Computed values

According to GGA-PBEsol, NiZn (space group Pm-3m) (on the lattice of AgZn) has a N(E) within ~0.2 eV of E_F of 0.718 states/eV per atom, an average v_F of 3.913 10⁵ m/s and a largest on-site spin moment of 0.003 Bohr magnetons.